First-principles data

When Ti₃Co₂NiSi₃ [Amm2] is calculated with DFT (PBE), the atomic volume is 13.1 A^3/atom.
When a neutral carbon vacancy (next to 3 Si and 1 W) in WSiC₂ [P6₃mc] (32-atom simulation cell, with respect to the elemental phases) is calculated with PET-OMat-S (machine-learned potential), the defect formation energy is 1.55 eV.
We ran TASK on a neutral P vacancy in zinc-blende GaP [F-43m] (32-atom cell) (remark: doubtful) and found that its total spin moment per cell is 1 μB and its largest local magnetic moment (spin contribution) is 0.079 μB.
When Cd₃Mg₅S₅Se₃ [Cm] is calculated with mBJ (remark: doubtful), the harmonic mean of the directional hole effective masses is 0.881 mₑ.
We ran r2SCAN+D3(BJ) on a (110)-oriented ThGeO₄ surface [I4₁/amd] (slab thickness = 12.8 Å) and found that its ionization energy is 7.33 eV.
We ran MACE-MPA-0 (machine-learned potential) on a (001)-oriented TiCoSi surface [Pnma] (slab thickness = 3.4 Å) and found that its E_surf is 2.47 J m-2.
When a (100)-oriented Sc₃RuC₄ surface [Immm] (slab thickness = 6.6 Å) is calculated with r2SCAN+D3(BJ)-ATM, the work function φ is 3.53 eV.
When neutral antisite selenium on the tellurium sublattice in Mg₄S₂SeTe [P3m1] (32-atom simulation cell, with respect to the elemental phases) is calculated with r2SCAN meta-GGA (remark: doubtful: it includes the strain energy of another functional's geometry), the defect formation energy is -0.98 eV.
We ran PBEsol+D3(BJ) on the (11-20) surface of CdInAlO4 [R3m] (6.7 Å film) (remark: doubtful: it includes the strain energy of another functional's geometry) and found that its E_surf is 1.38 J m-2.
When Au substituting for Cu in CuAl5 [Cmmm] (1 in 6) is calculated with DFT (PBEsol), the lattice constant a is 3.930 Å, the unit-cell edge length b is 11.71 Å, the unit-cell parameter c is 4.012 Å, the average bond length at the dopant site (12 nearest neighbors) is 2.811 Å and the volume change per atom is 1.004 %.
When the neutral hydrogen interstitial in BaCuP [P6₃/mmc] (24-atom host supercell) is calculated with DFT-LDA, the largest displacement of a host atom is 0.131 Å.
When ordered Zn₀.₇₅Cd₀.₂₅O [Pm3̄m] is calculated with DFT (PBEsol) (remark: doubtful: the cell and its end members may not have kept one structure), the excess enthalpy over a mechanical mixture of Fm3̄m CdO and Fm3̄m ZnO is 91.05 meV atom⁻¹.
We ran DFT (PBEsol) on VW₂Ta₃C₆ [P6̄] and found that its ΔE_f is -0.02 eV per atom.
When ZrVSe4 [Pc] is calculated with DFT (PBEsol), the lattice constant a is 6.238 Å, the unit-cell edge length b is 6.322 Å, the unit-cell parameter c is 6.542 Å, the mass density is 5.977 g/cm^3, the mean nearest-neighbour distance is 2.521 Å and the conventional-cell β is 99.42 °.
When an atomically thin sheet of TaWSe₄ [C2/m] (number of layers: 1) is calculated with PBE+D3(BJ), the calculated VBM–CBM gap is 0.00 eV.
We ran PBE+D3 on a (001)-oriented CuAl₄ surface [C2/m] (slab thickness = 11.9 Å) and found that its work function φ is 4.48 eV.
We ran rVV10 on ordered ThSe₀.₅S₂.₅ [Pm] and found that its atomic volume is 26.9 A^3/atom.
We ran DFT (PBEsol) on a zinc-for-aluminum substitution (next to 2 Al, 3 As and 3 P) in In₂Al₄PAs₅ [P3m1] (substituted fraction x = 1/12) and found that its substitution energy is 0.83 eV.
We ran r2SCAN meta-GGA on the neutral tin self-interstitial in ordered Ge₀.₇₅Sn₀.₂₅ [P4̄m2] (supercell of 32 atoms, under tin-rich conditions) (remark: doubtful: it includes the strain energy of another functional's geometry) and found that its defect formation energy is 2.93 eV.
We ran DFT (PBE) on a (110)-oriented ordered Mg₀.₇₅Zn₀.₂₅O surface [P4/mmm] (slab thickness = 10.6 Å) and found that its electron affinity χ is 1.90 eV.
We ran rSCAN on low cristobalite (SiO₂) and found that its calculated maximum bandgap in the neighbourhood of the Fermi energy is 6.341 eV and its calculated occupied-unoccupied gap is 6.341 eV. When SiO2 (amorphous, fused silica) is measured, the band gap is 8.9 eV.
When an atomically thin sheet of MoTeSe [C2/m] (number of layers: 2) is calculated with r2SCAN+D3(BJ), the harmonic mean of the directional hole effective masses is 3.182 mₑ.
We ran DFT (PBEsol) on Ca3Si5Ge [R3] (remark: doubtful: it includes the strain energy of another functional's geometry) and found that its excess enthalpy over a mechanical mixture of P3̄m1 CaGe₂ and P3̄m1 CaSi₂ is 4.780 meV atom⁻¹.
We ran DFT (PBE) on BaSrHf₂O₆ [I4̄2m] and found that its polycrystalline shear modulus in the Voigt-Reuss-Hill approximation is 99.73 GPa, its VRH-averaged elastic modulus E is 245.5 GPa, its second-order elastic constant C11 is 268.9 GPa, its second-order elastic constant C12 is 80.33 GPa, its second-order elastic constant C13 is 89.39 GPa and its second-order elastic constant C33 is 317.3 GPa.
We ran mBJ on CdAl2S4 [C2] and found that its calculated VBM–CBM gap is 4.01 eV. In the lab, CdAl2S4 (tetragonal, I-4) shows a band gap of 4.2 eV (approximate).
We ran r2SCAN+D4 on Bi2Sb2Se3Te3 [C2/m] and found that its atomic volume is 31.2 A^3/atom.
We ran r2SCAN+D3(BJ) on a sheet of Sn2AsPCl2 [Pm] (1 layer) and found that its calculated VBM–CBM gap is 1.98 eV.
When a (010)-oriented InGaAl₂Sb₄ surface [Cm] (slab thickness = 11.0 Å) is calculated with r2SCAN meta-GGA, the calculated VBM–CBM gap is 0.75 eV.
When CuPt-type In₀.₅Ga₀.₅As is calculated with PET-OMat-S (machine-learned potential), the atomic volume is 26.8 A^3/atom.
We ran r2SCAN meta-GGA on a silicon-for-aluminum substitution (site 2 of 4) in AgAl [Pm] (substituted fraction x = 1/16) and found that its near-Fermi-level density of states (DOS, window half-width ≈ 0.4 eV) is 0.293 states/eV per atom.
We ran DFT-LDA on a (110)-oriented zincblende GaSb surface [F4̄3m] (slab thickness = 12.8 Å) and found that its E_surf is 0.66 J m-2.
When SrTiTe3 [P63/mmc] is calculated with r2SCAN meta-GGA, the mass density is 5.471 g/cm^3, the mean nearest-neighbour distance is 2.973 Å, the lattice constant a is 7.604 Å, the unit-cell parameter c is 6.283 Å and the average distance from Sr to its 12 nearest neighbors is 3.793 Å.